Computed values

| Formula | Symmetry | System | Method | Remark | Result |
|---|---|---|---|---|---|
| Sn2CuPd2Au | P3m1, no. 156 | +0.5% strain applied along the [1-100] axis | PET-OMat-S (machine-learned potential) | - | elastic strain energy -0.065 meV per atom; tension-positive uniaxial stress -0.222 GPa |
| chalcopyrite SnCdAs2 | - | +3% (001) biaxial strain | r²SCAN | - | elastic strain energy 9.973 meV per atom; direction-averaged in-plane stress σip (positive for tension) 1.878 GPa |
| CoFe2 | P-3m1, no. 164 | -2.4% (0001) biaxial strain | MEAM (force field) | - | elastic strain energy 18.85 meV per atom; direction-averaged in-plane stress σip (positive for tension) -11.27 GPa |
| ScInPbCl6 | P312 | +1.5% uniaxial strain along [0001] | GGA-PBEsol | - | elastic strain energy 0.136 meV per atom; tension-positive uniaxial stress 0.131 GPa |
| C2Cl2FNS | P212121, no. 19 | +3.6% (001) biaxial strain | r²SCAN+rVV10 | - | elastic strain energy 1.909 meV per atom; direction-averaged in-plane stress σip (positive for tension) 0.408 GPa |
| In5BAs6 | Pm, no. 6 | +2% (001) biaxial strain | GGA-PBEsol | - | elastic strain energy 6.762 meV per atom; direction-averaged in-plane stress σip (positive for tension) 2.255 GPa |
| ordered Al1.5Ga0.5Se3 | Cm, no. 8 | +1.5% (001) biaxial strain | PET-OMAD-S (machine-learned potential) | - | elastic strain energy 2.094 meV per atom; direction-averaged in-plane stress σip (positive for tension) 0.829 GPa |
| In5CoY | P4/mmm, no. 123 | +2.4% strain applied along the [001] axis | PET-OMat-S (machine-learned potential) | - | elastic strain energy 3.454 meV per atom; tension-positive uniaxial stress 2.058 GPa |
| C10H10O2S2 | C2/c, no. 15 | +0.75% (010) biaxial strain | r²SCAN+D3(BJ) | - | elastic strain energy 0.104 meV per atom; direction-averaged in-plane stress σip (positive for tension) 0.234 GPa |
| Ga6PdBa | P4/mmm, no. 123 | +2% (001) biaxial strain, out-of-plane dimension fixed | r²SCAN | - | elastic strain energy 7.383 meV per atom; direction-averaged in-plane stress σip (positive for tension) 2.772 GPa |
| Ag8Ta | I4/mmm, no. 139 | -1.6% (001) biaxial strain | PET-OMat-S (machine-learned potential) | - | elastic strain energy 0.856 meV per atom; direction-averaged in-plane stress σip (positive for tension) -0.963 GPa |
| SnCu3In2Sb3 | Cm, no. 8 | -3% strain applied along the [010] axis | r²SCAN | doubtful: the k-mesh, or the interpolation on it, may be too coarse | elastic strain energy -0.186 meV per atom; tension-positive uniaxial stress -0.261 GPa |
| TaMo2TiSi4 | Pmm2, no. 25 | -1.2% (100) biaxial strain | SevenNet-0 (machine-learned potential) | - | elastic strain energy 2.563 meV per atom; direction-averaged in-plane stress σip (positive for tension) -2.190 GPa |
| SnBa6O8 | Fm-3m, no. 225 | +1.5% (001) biaxial strain | r²SCAN | doubtful: two programs disagree under PBEsol | elastic strain energy 3.717 meV per atom |
| Al2Rh3Fe | P4/mmm, no. 123 | -2.4% (001) biaxial strain, out-of-plane dimension fixed | GGA-PBEsol | - | elastic strain energy 24.42 meV per atom; direction-averaged in-plane stress σip (positive for tension) -12.93 GPa |
| WZ InAs | - | +2% strain applied along the [0001] axis | GGA-PBEsol | - | elastic strain energy 3.073 meV per atom; tension-positive uniaxial stress 1.904 GPa |
| wurtzite InN | P63mc | +3% shear strain between [11-20] and [1-100] | r²SCAN+D3(BJ) | - | elastic strain energy 2.435 meV per atom; shear stress 1.677 GPa |
| PdAg2O2 | Immm, no. 71 | -1% (010) biaxial strain | PET-MAD-S 1.6 (machine-learned potential) | - | elastic strain energy 1.221 meV per atom; direction-averaged in-plane stress σip (positive for tension) -1.437 GPa |
| α-Si3N4 | - | +1.8% shear deformation between [0001] and [11-20] | MACE-MPA-0 (machine-learned potential) | - | elastic strain energy 1.341 meV per atom; shear stress 2.246 GPa |
| Sr2YScAg4Zn4 | C2/m | +1.12% shear strain between [001] and [010] | SevenNet-l3i5 (machine-learned potential) | - | elastic strain energy 0.180 meV per atom; shear stress 0.220 GPa |
| MgBa2F6 | I4/mmm, no. 139 | +1.5% shear deformation between [001] and [100] | PET-OMat-S+D3(BJ) (machine-learned potential) | - | elastic strain energy 0.373 meV per atom; shear stress 0.526 GPa |
| BiPbAu | P3m1, no. 156 | +2% (0001) biaxial strain, out-of-plane dimension fixed | r²SCAN | doubtful | elastic strain energy 3.579 meV per atom |
| In3AgAu3Sb2 | I-4m2, no. 119 | -2% (110) biaxial strain | PET-OMAD-S (machine-learned potential) | - | elastic strain energy 3.205 meV per atom; direction-averaged in-plane stress σip (positive for tension) -1.114 GPa |
| In5Ga2AlN8 | P3m1 | +2.25% shear strain between [1-100] and [11-20] | PET-OMAD-S+D3(BJ) (machine-learned potential) | - | elastic strain energy 1.325 meV per atom; shear stress 1.373 GPa |